Calculated properties

[GFN1-xTB (tight binding)] PbGeSi4N8 (I-4), shear strain of +4.5% between the [100] and [001] directions (remark: doubtful): harmonic average of the effective mass of holes over crystal directions = 1.982 mₑ
[rVV10] C8H5ClN4 (P-1), at 1.5 GPa: harmonic average of the effective mass of holes over crystal directions = 2.157 mₑ
[r2SCAN] potassium manganese trichloride (Pm-3m), at 1 GPa: harmonic average of the effective mass of holes over crystal directions = 1.221 mₑ, largest on-site spin moment = 4.458 μ_B [observed: KMnCl3 (β, Pnma) at ambient pressure: ordered moment 3.78 μB (for Mn, spiral magnetic structure)]
[PBEsol] Rb2TeBr2Cl2I2 (C2/m): harmonic average of the effective mass of holes over crystal directions = 1.045 mₑ
[TASK] BaCdGeS4 (P21/m): harmonic average of the effective mass of holes over crystal directions = 1.063 mₑ, median optical excitation energy = 7.518 eV
[r2SCAN+rVV10] ordered SnS1.5Se0.5 (P3m1), biaxially strained by +1% in the (0001) plane: harmonic average of the effective mass of holes over crystal directions = 0.537 mₑ
[r2SCAN] Ba3In2O6 (I4/mmm): harmonic average of the effective mass of holes over crystal directions = 0.922 mₑ
[r2SCAN] Y2CuAgSe4 (C2/m), C2/m-ordered, unlike-pair fraction 100%: harmonic average of the effective mass of holes over crystal directions = 0.422 mₑ, total energy with respect to the Pm-ordered phase = 3.571 meV/atom
[r2SCAN] C5H5Cl3Ti (P21/m) (remark: doubtful): harmonic average of the effective mass of holes over crystal directions = 4.260 mₑ
[GLLB-SC] carbon diselenide (Pbcn) (remark: doubtful): harmonic average of the effective mass of holes over crystal directions = 1.087 mₑ
[PBEsol] Ca3SiN3 (R-3): harmonic average of the effective mass of holes over crystal directions = 1.040 mₑ
[SOGGA] tetragonal LaVO4 (I41/amd), +1% uniaxial strain along [100] (remark: doubtful): harmonic average of the effective mass of holes over crystal directions = 1.457 mₑ
[SCC-DFTB+LJ (tight binding)] C18H16S2 (P21/c), at 3 GPa (remark: doubtful): harmonic average of the effective mass of holes over crystal directions = 3.354 mₑ
[TASK] InGaAl2BAs5 (Cm): harmonic average of the effective mass of holes over crystal directions = 0.341 mₑ
[MN15-L] RbAgF6 (R-3): harmonic average of the effective mass of holes over crystal directions = 4.838 mₑ
[GLLB-SC] TlGaF6 (R-3), biaxially strained by -1.5% in the (0001) plane (remark: doubtful): harmonic average of the effective mass of holes over crystal directions = 2.567 mₑ
[PBEsol+D3] C2H7N3S2 (P-1), at 3 GPa (remark: doubtful: the cell may not be fully relaxed): harmonic average of the effective mass of holes over crystal directions = 3.170 mₑ
[PBEsol] ordered Rb0.8Na0.2H (R-3m) (remark: doubtful): harmonic average of the effective mass of holes over crystal directions = 1.455 mₑ
[mBJ] magnesium carbodiimide (R-3m), biaxially strained by -1% in the (11-20) plane: harmonic average of the effective mass of holes over crystal directions = 1.345 mₑ
[PBEsol] Sr4GeTeSe4 (I4/m) (remark: doubtful): harmonic average of the effective mass of holes over crystal directions = 0.210 mₑ
[MGGAC] C5H5BrIN (P21/m) (remark: doubtful): harmonic average of the effective mass of holes over crystal directions = 4.498 mₑ
[r2SCAN] Cd3Zn2Te4Se (Cm), at 6 GPa: harmonic average of the effective mass of holes over crystal directions = 0.244 mₑ
[rev-vdW-DF2] Pb2CdCl6 (P-31m): harmonic average of the effective mass of holes over crystal directions = 1.001 mₑ
[rev-vdW-DF2] scandium thiophosphate (P-1): harmonic average of the effective mass of holes over crystal directions = 1.196 mₑ